Computed values

Q: What does r2SCAN molecular dynamics give for one impact of a neutral 25 eV H atom on pristine (100) facet of TiN (perpendicular impact aimed 1.08 Å off the topmost N and 1.12 Å off Ti 0.2 Å under the top, slab held at 0 K, depths counted downward from the highest host atom, negative above it) (remark: the total energy wasn't well conserved; one trajectory, not a mean; leaves out the loss to the electrons, which may be larger)?
A: The lattice kinetic energy of the slab at time 0.1 fs is 0.00 eV, the lattice kinetic energy of the slab at time 1 fs is 0.00 eV, the lattice kinetic energy of the slab at time 1.9 fs is 0.01 eV, the lattice kinetic energy of the slab at time 2.8 fs is 0.01 eV, the lattice kinetic energy of the slab at time 3.8 fs is 0.03 eV and the lattice kinetic energy of the slab at time 4.8 fs is 0.08 eV.

Q: What does transition-state theory with Eckart tunneling on PBE0-D3(BJ)//ωB97X-D3(BJ) give for the gas-phase ligand exchange Nb(N(CH3)2)5 + BH3 → NbH(N(CH3)2)4 + BH2N(CH3)2 (remark: not checked against measurements; in ωB97M-V at 300 °C it's limited by collisions, so only an upper bound; overstated, as the saddle lies below the reactants)?
A: The log10 of the bimolecular rate constant in cm³/(molecule·s) at 100 °C (high-pressure limit) is -9.2, the log10 of the bimolecular rate constant in cm³/(molecule·s) at 200 °C (high-pressure limit) is -9.2, the log10 of the bimolecular rate constant in cm³/(molecule·s) at 300 °C (high-pressure limit) is -9.1 and the log10 of the bimolecular rate constant in cm³/(molecule·s) at 400 °C (high-pressure limit) is -9.1.

Task: estimate the r2SCAN meta-GGA result for a threefold-coordinated Si atom with one dangling bond and three Si neighbours, near the interface between HfSiO<sub>4</sub> and Si(001) (0.6 Å into the Si from interface 1, the upper (001) face of Si against HfSiO4, total charge 0, reaction: Si-H → bare Si + H on a nearby anion) (remark: one path at one site in one model; the end is hardly a minimum; the same calculation in HSE06 missed its lab check).
Answer: back-reaction barrier, E<sub>b</sub>,rev 0.04 eV and ΔE = E<sub>final</sub> − E<sub>initial</sub> 1.86 eV

Task: estimate the r2SCAN meta-GGA result for an In atom (bonded to 5 O; to 6 O without the defect; 2.76 Å from the defect) at an O vacancy holding one H (charge -1; as H on metal; the missing O was bonded to 3 In and 1 Zn; nearest metals Zn at 1.8 Å, In at 1.9 Å, Zn at 2.0 Å, In at 2.8 Å and In at 3.7 Å) in amorphous In-Zn oxide (In:Zn = 1:3) (remark: such values missed their lab check, which had only other elements; a learned potential made the glass; it may ionize in a larger cell; metals trap two of the electrons, and in HSE06 such forms are almost never as stable as charge +1; includes a lasting rearrangement of the glass).
Answer: C_Q (e²qQ/h) of ¹¹⁵In -251 MHz and quadrupole asymmetry parameter η 0.53

Q: What does HSE06 ΔSCF on r2SCAN+rVV10 geometries give for a C atom (bonded to H, N and C; one of 2 alike) of intact adsorbed pyridine on (0001) face of hexagonal-phase La<sub>2</sub>O<sub>3</sub> after hydroxylation, with OH at an areal density of 10.0 nm⁻² (adsorbed at a surface density of 0.83 × 10¹⁴ per cm²) (remark: its lab check passed, but had no case like this; one of several forms of this termination; the surface is metastable, as it has a lower form; a little less sure, as it converged slowly)?
A: The C 1s core ionization energy (relative to the vacuum level of the surface with no adsorbate, calibrated using one experimental peak) is 290.35 eV.

Task: estimate the r2SCAN+rVV10 result for one Cl atom on defective freestanding ML h-BN (single V_N) (faces of the relaxed defect differ, and one is labelled the upper face) (remark: r2SCAN+rVV10 missed the one such barrier measured).
Answer: relative energy ΔE at the permeation TS (vs. free atom) 0.61 eV, transition-state energy for crossing the sheet vs. ½ Cl<sub>2</sub> 1.90 eV and energy relative to an adatom on the pristine sheet, at the transition state for passing through 1.24 eV

Task: estimate the DFT (PBEsol) result for P on Ta's site in Ta (Im-3m) (remark: this method missed its lab check).
Answer: defect relaxation volume -5.6 Å^3, formation energy sensitivity to equibiaxial tensile strain in the (110) plane, ∂E<sub>form</sub>/∂ε 69 meV/% and ∂E<sub>form</sub>/∂ε for [100] uniaxial loading with free lateral relaxation, tensile strain positive 19 meV/%

Q: What does optB88-vdW//rev-vdW-DF2 give for the dissociation of adsorbed SiH<sub>2</sub>I<sub>2</sub> into adsorbed SiH<sub>2</sub>I and I on the Ni-covered, Si-terminated NiSi<sub>2</sub>(111) surface (15.6 Ni nm⁻²) (cell cross-section 1.15 nm^2) (remark: not checked against measurements; an adsorbed state may be short-lived; it may split as it lands)?
A: The reaction energy relative to isolated adsorbed species, without coadsorbate interactions is -0.66 eV.

Task: estimate the HSE06 hybrid DFT result for an added F atom (bonded to 1 Si at 1.67 Å; 0.6 Å into the amorphous SiO2 from the interface) at a regular Si-Si bond with added F (charge -1; 0.3 Å into the amorphous SiO2 from the interface) in a stack of SiO2 on Si(001) (remark: one small model of the interface; the passivant doesn't stay bonded at the defect).
Answer: ground-state IAO charge of F -0.59 e

Task: estimate the HSE06 hybrid DFT result for an O vacancy near the SiO<sub>2</sub> interface on the polar faces of 4H-SiC (model 3) (d = 5.3 Å into a-SiO<sub>2</sub> from interface 1, 4H-SiC(0001) Si face / a-SiO<sub>2</sub>, 2 Si nearest neighbors) (remark: one site in one model; a metastable level; not converged with the cell's size; this method missed its lab check; includes rebonding).
Answer: mass-weighted atomic displacement on charge capture or emission, ΔQ (+2/+1) 10.6 amu^½ Å

Q: What does HSE06-D3(BJ)//r2SCAN+rVV10 give for the reaction C2H5* + H* → C2H6(g) (recombinative desorption) at two neighbouring top atoms (Al-C2H5 and Al-H) on H-passivated AlN(0001), except at the reaction site (0.75 ML H coverage, 1.00 nm² surface cell) (remark: not checked against measurements)?
A: The energy of reaction to the separated products is 2.96 eV.

Task: estimate the r2SCAN+rVV10 result for the band of the skeletal bend at CH bonded to two C and Ru (2 modes per cell) at the reacting site after the step O-H* + RuCpEt(CO)2 → O-Ru(C5H5)(CO)2* + C2H6 on α-cristobalite SiO2(101) with 4.9 single silanols per nm² (1.6 nm² cell) (remark: the product may have lower forms).
Answer: contrib. of named motion to band 60 %

Q: What does rev-vdW-DF2 give for the dissociation of adsorbed SiBr<sub>3</sub> to adsorbed SiBr<sub>2</sub> and Br on Sc/Si-terminated ScSi(010) (unit cell with c < a < b) (remark: this method missed its lab check; further bonds break past the saddle)?
A: The intrinsic activation energy of the surface step, from the adsorbed reactant is 0.04 eV.

Q: What does harmonic transition-state theory on RPBE//rev-vdW-DF2 give for the elementary step CHCCHCHCO* + * → CHCCHCHC* + O* on Ir(100)?
A: The log10 of the forward rate constant in s⁻¹ at 200 °C is 3.1, the log10 of the forward rate constant in s⁻¹ at 300 °C is 4.8, the log10 of the forward rate constant in s⁻¹ at 400 °C is 6.0 and the log10 of the backward rate constant in site⁻¹ s⁻¹ at 300 °C and unit coverages is 7.9.

Q: What does PBEsol ΔSCF on r2SCAN geometries give for Bi on Ge's site next to interstitial F in diamond-cubic Ge (Fd-3m) (at the measured lattice, charge 0, atom: Bi with 4 Ge at 2.68 to 2.80 Å, part of the defect) (remark: such values missed their lab check, which had only other elements; one k-point can split like atoms by about 0.3 eV; the frozen core may make Bi's shifts too large)?
A: The Bi 4f core-level shift with respect to Bi_Ge in the +1 charge state is -0.44 eV.

Task: estimate the HSE06 hybrid DFT result for F on O's site next to N on O's site in Si2N2O (Cmc21) (in its lowest form at each charge) (remark: the supercell may bias an open shell's anisotropy; not checked against measurements).
Answer: ΔE<sub>f</sub> (q = +1, E<sub>F</sub> = E<sub>VBM</sub>) at a hydrostatic volume change ΔV/V<sub>0</sub> = -1.5% 24 meV, ΔE<sub>f</sub> (q = +1, E<sub>F</sub> = E<sub>VBM</sub>) at a hydrostatic volume change ΔV/V<sub>0</sub> = +1.5% -36 meV, formation energy at -2% (001) biaxial strain relative to the unstrained crystal, charge state +1, Fermi level at the valence band maximum 12 meV, formation energy at +2% (001) biaxial strain relative to the unstrained crystal, charge state +1, Fermi level at the valence band maximum -129 meV, strain-induced shift in formation energy for charge state q = +1 with E<sub>F</sub> at the valence band maximum, uniaxial stress along [100], ε = -1% -22 meV and strain-induced shift in formation energy for charge state q = +1 with E<sub>F</sub> at the valence band maximum, uniaxial stress along [100], ε = +1% 16 meV